First-principles data

At the LAK on r2SCAN geometries level, an In atom (bonded to 5 O; 3.73 Å from the defect) at an O vacancy holding one H (charge -1; as H on metal; the missing O was bonded to 2 In, 1 Ga and 1 Zn; nearest metals Zn at 2.1 Å, Ga at 2.2 Å, In at 2.6 Å, Ga at 3.2 Å and In at 3.2 Å) in amorphous InGaZnO4 of low density (4.75 g/cm³) (remark: such values missed their lab check, which had only other elements; a learned potential made the glass; it may ionize in a larger cell; metals trap two of the electrons, and in HSE06 such forms are almost never as stable as charge +1; includes a lasting rearrangement of the glass) shows a quadrupole coupling constant C_Q of ¹¹⁵In of 178 MHz.